Simulation summary

Task: estimate the optB86b-vdW result for V4Mo3W [Fmmm].
Answer: density of states within about 0.4 eV of the Fermi level 0.933 states/eV per atom

Task: estimate the WC result for Ta$_{3}$AgAu$_{2}$ [C2/m, No. 12].
Answer: density of states within about 0.4 eV of the Fermi level 0.792 states/eV per atom

Task: estimate the vdW-DF3-opt1 result for BaSrCa$_{2}$Au$_{4}$Zn$_{4}$ [C2/m, No. 12].
Answer: density of states within about 0.4 eV of the Fermi level 0.567 states/eV per atom

Q: What does DFT-HSE06 give for A15 Mo$_{3}$Ir?
A: The density of states within about 0.4 eV of the Fermi level is 0.829 states/eV per atom.

Q: What does optB88-vdW give for CoNiHg$_{2}$ [P4/mmm, No. 123]?
A: The density of states within about 0.4 eV of the Fermi level is 1.191 states/eV per atom, the spin polarisation near the Fermi level is -43.72 % and the largest spin moment on one atom is 1.138 μB.

Task: estimate the DFT-PBEsol result for Sc4Zn3AgSn4 [Imm2].
Answer: density of states within about 0.4 eV of the Fermi level 0.433 states/eV per atom

Task: estimate the DFT-PBEsol result for Ag$_{3}$AuSe$_{2}$ [R32, No. 155].
Answer: density of states within about 0.4 eV of the Fermi level 0.096 states/eV per atom

Q: What does DFT-r2SCAN give for Cs$_{2}$NbF$_{4}$ [I4/mmm, No. 139] (on the lattice of Cs2VF4)?
A: The density of states within about 0.4 eV of the Fermi level is 0.696 states/eV per atom and the highest zone-centre vibration of the computed cell is 512.9 cm⁻¹.

Q: What does DFT-HSE06 give for TiNb2Ru3 [P4/mmm]?
A: The density of states within about 0.4 eV of the Fermi level is 0.702 states/eV per atom.

Task: estimate the DFT-HSE06 result for Y$_{2}$AlN [C2/m, No. 12].
Answer: density of states within about 0.4 eV of the Fermi level 0.377 states/eV per atom

Task: estimate the DFT-PBEsol result for La$_{3}$ZnN [P4/mmm, No. 123].
Answer: density of states within about 0.4 eV of the Fermi level 0.821 states/eV per atom

Q: What does vdW-DF2 give for Hf$_{2}$TiRh$_{3}$Ni$_{2}$B [Amm2, No. 38]?
A: The density of states within about 0.4 eV of the Fermi level is 0.566 states/eV per atom and the energy of mixing from Hf3Rh3Ni2B and Ti3Rh3Ni2B in the P-62m structure is 10.13 meV/atom.

Task: estimate the HISS result for Pt4AgTi5 [Pmmm].
Answer: density of states within about 0.4 eV of the Fermi level 0.603 states/eV per atom

Q: What does DFT-PBEsol give for LaFe$_{2}$Ge [R$\bar{3}$m, No. 166] (remark: doubtful: it relaxed to a cell whose proportions differ from the given one's by over 8%)?
A: The density of states within about 0.4 eV of the Fermi level is 0.841 states/eV per atom, the spin polarisation near the Fermi level is -6.19 %, the highest zone-centre vibration of the computed cell is 309.8 cm⁻¹ and the largest spin moment on one atom is 1.420 μB.

Q: What does DFT-r2SCAN give for Ti$_{3}$Ni$_{2}$Ga [P4/mmm, No. 123]?
A: The density of states within about 0.4 eV of the Fermi level is 0.984 states/eV per atom.

Q: What does DFT-r2SCAN give for Ti$_{2}$SiGe [Pm, No. 6]?
A: The density of states within about 0.4 eV of the Fermi level is 0.458 states/eV per atom, the highest zone-centre vibration of the computed cell is 411.3 cm⁻¹ and the energy of mixing from TiSi and TiGe in the Cmcm structure is 12.71 meV/atom.